Compound & Case & Method & Remark & Result \\
\hline
bare amorphous InGaZnO4 & Cl atom (bonded to Si; Cl-Si 2.19 Å) of intact adsorbed Si2Cl6, coverage 0.86 per nm² & HSE06 ΔSCF on r²SCAN+rVV10 geometries & its lab check passed, but had no case like this; one small patch, and a learned potential made the glass; at best metastable, as a reacted form is lower & core-level Cl 2p3/2 binding energy (from the vacuum level of the adsorbate-free surface, calibrated to one measured line) 204.51 eV \\
bare Ru(0001) & reaction SiMe3(NEt2) → C7H18NSi* + H* (by C-H scission; SiMe3(NEt2) = (diethylamino)trimethylsilane), 1.01 nm² cell & r²SCAN+rVV10 & this method missed its lab check on barriers & activation barrier (from the adsorbed state) 0.35 eV; transition-state energy (relative to the separated reactants) -1.00 eV \\
amorphous SiO2 with 4.1 OH per nm² & bis(acetylacetonato)dicarbonylruthenium adsorbed on a full inhibitor layer of bis(dimethylamino)dimethylsilane (bound by SiMe2(NMe2)2 + H* → SiC4H12N* + C2H7N; 2.1 per nm²), less one molecule per cell,, 1.45 nm² cell, gas at 10 Pa & transition-state theory on HSE06-D3(BJ)//r²SCAN+rVV10 & not checked against measurements; one patch of a glass that a learned potential made; the reference layer relaxed to a lower form; the slab has a lower form; with estimated vibrations & log10 of the equilibrium fractional coverage by the intact molecule, ignoring reactions (250 °C) -4.3 \\
m-HfO$_2$ & barium-on-hafnium substitution, total magnetic moment 0 μB for q = 0 and 1 μB for q = -1 & DFT-r2SCAN & one charge is never the lowest (negative U); such values missed their lab check & effective phonon energy (charge 0, along the 0/-1 configuration coordinate) 40 meV; relaxation energy (charge -1, from the geometry of charge 0) 3.70 eV; Huang Rhys factor (charge -1, from the geometry of charge 0) 130; effective phonon energy (charge -1, along the 0/-1 configuration coordinate) 26 meV \\
gas-phase reaction TeF2 → TeF + F & - & a collision-limit estimate on PBE0-D3(BJ) & not checked against measurements; spin-orbit coupling is treated only roughly & log10 of an upper bound on the high-pressure rate constant in s⁻¹ (200 °C) -22.3; log10 of an upper bound on the high-pressure rate constant in s⁻¹ (300 °C) -15.6; log10 of an upper bound on the high-pressure rate constant in s⁻¹ (400 °C) -10.9 \\
a 5-atom Pd cluster on Mo(110) & unreacted with the surface & RPBE & the same calculation in r2SCAN+rVV10 missed its lab check & energy of the heaped or upright form less the flat-lying form 1.66 eV \\